Compound & Case & Method & Remark & Result \\
\hline
F-exchanged β-Si₃N₄(0001) (initially 6.0 OH and 6.0 NH per nm², 6.0 OH per nm² replaced by F) & reaction OH(surface) + HF(g) → F(surface) + H2O(g), surface unit cell of 1.50 nm² & HSE06//r2SCAN+rVV10 & not checked against measurements; the starting surface has a lower form & average reaction energy from zero to this coverage -0.41 eV; average reaction energy from 4.0 per nm² to this coverage -0.39 eV \\
initially clean Cu(100) after adsorption of 1.0 H atoms per nm² & reaction 1/2 H2(g) → H(surface), surface unit cell of 1.01 nm² & rev-vdW-DF2//r2SCAN+rVV10 & r2SCAN+rVV10 missed its lab check & average reaction energy from zero to this coverage -0.10 eV \\
AlN(10-10), with one OH on each top Al and one H on each top N, after replacing 4.3 OH per nm² by Cl & reaction OH(surface) + HCl(g) → Cl(surface) + H2O(g), surface unit cell of 0.93 nm² & RPBE//r2SCAN+rVV10 & not checked against measurements; the starting surface has a lower form & average reaction energy from zero to this coverage -0.03 eV; average reaction energy from 2.2 per nm² to this coverage 0.02 eV \\
HCl/SiO₂(0001) (α-quartz, 3.5 molecules nm⁻² adsorbed on the clean siloxane-bridged surface) & reaction HCl(g) → HCl(surface, split or whole), surface unit cell of 1.44 nm² & r2SCAN+rVV10 & not checked against measurements; a rebuilt layer, which a real surface needn't reach & average reaction energy from zero to this coverage -0.75 eV; average reaction energy from 2.8 per nm² to this coverage -1.01 eV \\
originally adsorbate-free amorphous InGaZnO₄ following an uptake of 12.0 HF per nm² & reaction HF(g) → HF(surface, split or whole), surface unit cell of 1.16 nm² & rev-vdW-DF2//r2SCAN+rVV10 & not checked against measurements; a rebuilt layer, which a real surface needn't reach; one patch of a glass that a learned potential made & average reaction energy from zero to this coverage -1.24 eV; average reaction energy from 7.7 per nm² to this coverage -0.92 eV \\
restructured clean m-HfO₂(001) after substituting 2 F for each of 5.7 O atoms per nm² & reaction O(surface) + F2(g) → 2 F(surface) + 1/2 O2(g), surface unit cell of 1.05 nm² & rev-vdW-DF2//r2SCAN+rVV10 & not checked against measurements & average reaction energy from zero to this coverage -5.17 eV \\
initially clean Mo(110) after adsorption of 4.8 F atoms per nm² & reaction F(g) → F(surface), surface unit cell of 0.84 nm² & r2SCAN+rVV10 & this method missed its lab check & average reaction energy from zero to this coverage -5.22 eV \\
initially clean Si(100)-p(2×2) with buckled dimers after adsorption of 3.4 HF molecules per nm² & reaction HF(g) → HF(surface, split or whole), surface unit cell of 1.18 nm² & rev-vdW-DF2//r2SCAN+rVV10 & r2SCAN+rVV10 missed its lab check on metals & average reaction energy from zero to this coverage -2.86 eV; average reaction energy from 1.7 per nm² to this coverage -2.89 eV \\
initially clean Pt(111) after adsorption of 1.2 Cl atoms per nm² & reaction 1/2 Cl2(g) → Cl(surface), surface unit cell of 0.80 nm² & RPBE//r2SCAN+rVV10 & r2SCAN+rVV10 missed its lab check; r2SCAN+rVV10's magnetism here may be an artefact & average reaction energy from zero to this coverage -0.89 eV \\
rearranged form of bare C54-TiSi2(001), after adsorbing 0.6 Cl per nm² & reaction 1/2 Cl2(g) → Cl(surface), surface unit cell of 1.57 nm² & RPBE//r2SCAN+rVV10 & not checked against measurements; a rebuilt layer, which a real surface needn't reach & average reaction energy from zero to this coverage -2.04 eV \\
initially clean Au(100) after adsorption of 3.0 Br atoms per nm² & reaction Br(g) → Br(surface), surface unit cell of 1.34 nm² & RPBE//r2SCAN+rVV10 & r2SCAN+rVV10 missed its lab check & average reaction energy from zero to this coverage -1.88 eV \\
initially clean Al(110) after adsorption of 6.7 N atoms per nm² & reaction NH3(g) → N(surface) + 3/2 H2(g), surface unit cell of 0.90 nm² & rev-vdW-DF2//r2SCAN+rVV10 & r2SCAN+rVV10 missed its lab check; a rebuilt layer, which a real surface needn't reach & average reaction energy from zero to this coverage -0.94 eV \\
bare InP(110) following hydrogen adsorption, 10.9 × 10¹⁴ cm⁻² H added & reaction 1/2 H2(g) → H(surface), surface unit cell of 1.47 nm² & rev-vdW-DF2//r2SCAN+rVV10 & r2SCAN+rVV10 missed its lab check on metals; a rebuilt layer, which a real surface needn't reach & average reaction energy from zero to this coverage -0.03 eV; average reaction energy from 8.2 per nm² to this coverage 0.36 eV \\
single-layer MoS₂ with 2.9 adsorbed F atoms per nm² & reaction 1/2 F2(g) → F(surface), surface unit cell of 1.40 nm² & HSE06//r2SCAN+rVV10 & not checked against measurements; a rebuilt layer, which a real surface needn't reach & average reaction energy from zero to this coverage -0.97 eV; average reaction energy from 1.4 per nm² to this coverage -1.22 eV \\
Si₀.₅Ge₀.₅(100)-(2×1) with one H on each dimer atom, after exchanging 6.5 H per nm² for Br & reaction H(surface) + 1/2 Br2(g) → Br(surface) + 1/2 H2(g), surface unit cell of 1.23 nm² & r2SCAN+rVV10 & this method missed its lab check on metals; one random arrangement of the alloy & average reaction energy from zero to this coverage -1.35 eV \\
surface obtained from the bare (111) face of bixbyite-structured In₂O₃ by exchanging 1.7 O per nm² for 2 Cl apiece & reaction O(surface) + 2 HCl(g) → 2 Cl(surface) + H2O(g), surface unit cell of 1.78 nm² & rev-vdW-DF2//r2SCAN+rVV10 & not checked against measurements & average reaction energy from zero to this coverage -2.71 eV; average reaction energy from 0.6 per nm² to this coverage -2.65 eV \\
initially bare wurtzite ZnO(101̄0) after replacing 3.0 O per nm² by 2 Cl apiece & reaction O(surface) + Cl2(g) → 2 Cl(surface) + 1/2 O2(g), surface unit cell of 1.34 nm² & HSE06//r2SCAN+rVV10 & not checked against measurements; a rebuilt layer, which a real surface needn't reach & average reaction energy from zero to this coverage -1.71 eV \\
initially clean W(110) after adsorption of 4.7 O atoms per nm² & reaction O(g) → O(surface), surface unit cell of 0.85 nm² & r2SCAN+rVV10 & this method missed its lab check & average reaction energy from zero to this coverage -7.36 eV \\
initially bare TiN(100), after adsorbing 2.8 Cl per nm² & reaction HCl(g) → Cl(surface) + 1/2 H2(g), 0.71 nm² cell & RPBE//r2SCAN+rVV10 & not checked against measurements & average reaction energy from zero to this coverage -1.24 eV \\
Ru(0001) with O preadsorbed in 25% of the hcp hollows (2×2) after an uptake of 7.9 × 10¹⁴ F atoms/cm² & reaction F(g) → F(surface), surface unit cell of 1.01 nm² & RPBE//r2SCAN+rVV10 & r2SCAN+rVV10 missed its lab check & average reaction energy from zero to this coverage -3.49 eV \\
initially bare anatase TiO2(101), after adsorbing 2.6 HCl per nm² & reaction HCl(g) → HCl(surface, split or whole), 1.16 nm² cell & r2SCAN+rVV10 & not checked against measurements & average reaction energy from zero to this coverage -1.21 eV; average reaction energy from 1.7 per nm² to this coverage -1.25 eV \\
bare RuAl(110) following chlorine adsorption, 8.0 × 10¹⁴ cm⁻² Cl added & reaction HCl(g) → Cl(surface) + 1/2 H2(g), surface unit cell of 1.00 nm² & RPBE//r2SCAN+rVV10 & r2SCAN+rVV10 missed its lab check; r2SCAN+rVV10's magnetism here may be an artefact & average reaction energy from zero to this coverage -0.79 eV \\
O/diamond(100), coverage 4.0 O nm⁻², adsorbed on the clean 2×1 reconstruction with symmetric dimers & reaction O(g) → O(surface), surface unit cell of 1.01 nm² & RPBE//r2SCAN+rVV10 & r2SCAN+rVV10 missed its lab check on metals; a rebuilt layer, which a real surface needn't reach; its electronic state is in doubt; r2SCAN+rVV10's magnetism here may be an artefact & average reaction energy from zero to this coverage -5.45 eV \\
initially bare monoclinic ZrO2(-111), after replacing 0.8 O per nm² by 2 Br each & reaction O(surface) + Br2(g) → 2 Br(surface) + 1/2 O2(g), 1.33 nm² cell & rev-vdW-DF2//r2SCAN+rVV10 & not checked against measurements & average reaction energy from zero to this coverage -0.63 eV \\
initially bare bixbyite Y2O3(111), after adsorbing 0.5 HF per nm² & reaction HF(g) → HF(surface, split or whole), 1.94 nm² cell & RPBE//r2SCAN+rVV10 & not checked against measurements & average reaction energy from zero to this coverage -2.46 eV \\
initially bare NiAl(110), after adsorbing 8.7 Cl per nm² & reaction 1/2 Cl2(g) → Cl(surface), 0.92 nm² cell & RPBE//r2SCAN+rVV10 & r2SCAN+rVV10 missed its lab check & average reaction energy from zero to this coverage -1.51 eV; average reaction energy from 4.3 per nm² to this coverage -1.54 eV \\
(010) surface of NiSi (indexed in Pnma with b as the shortest axis), initially clean, following adsorption of 7.1 chlorine atoms per nm² & reaction HCl(g) → Cl(surface) + 1/2 H2(g), surface unit cell of 1.13 nm² & r2SCAN+rVV10 & not checked against measurements; a rebuilt layer, which a real surface needn't reach; the starting surface has a lower form & average reaction energy from zero to this coverage -1.27 eV \\
rearranged form of bare β-Ga2O3(010), after replacing 5.1 O per nm² by 2 F each & reaction O(surface) + 2 HF(g) → 2 F(surface) + H2O(g), 1.37 nm² cell & RPBE//r2SCAN+rVV10 & not checked against measurements; a rebuilt layer, which a real surface needn't reach & average reaction energy from zero to this coverage -1.32 eV; average reaction energy from 2.9 per nm² to this coverage -1.62 eV \\
initially clean Ir(111) after adsorption of 7.9 Br atoms per nm² & reaction Br(g) → Br(surface), surface unit cell of 0.76 nm² & r2SCAN+rVV10 & this method missed its lab check & average reaction energy from zero to this coverage -2.89 eV \\
initially clean Pd(111) after adsorption of 15.3 H atoms per nm² & reaction 1/2 H2(g) → H(surface), surface unit cell of 0.79 nm² & rev-vdW-DF2//r2SCAN+rVV10 & r2SCAN+rVV10 missed its lab check; its electronic state is in doubt; r2SCAN+rVV10's magnetism here may be an artefact & average reaction energy from zero to this coverage -0.48 eV; average reaction energy from 11.5 per nm² to this coverage -0.41 eV \\
rearranged form of hydroxylated hexagonal La2O3(0001), with OH, after replacing 5.0 OH per nm² by Cl & reaction OH(surface) + HCl(g) → Cl(surface) + H2O(g), 1.20 nm² cell & HSE06//r2SCAN+rVV10 & not checked against measurements; a rebuilt layer, which a real surface needn't reach & average reaction energy from zero to this coverage -0.93 eV; average reaction energy from 2.5 per nm² to this coverage -0.78 eV \\
fluorinated rutile SnO₂(110) surface with 4.7 terminal and 4.7 bridging F atoms per nm², in which 4.7 O atoms per nm² are then each replaced by 2 F & reaction O(surface) + F2(g) → 2 F(surface) + 1/2 O2(g), surface unit cell of 1.29 nm² & rev-vdW-DF2//r2SCAN+rVV10 & not checked against measurements; a rebuilt layer, which a real surface needn't reach; sensitive to the slab's thickness & average reaction energy from zero to this coverage -3.20 eV \\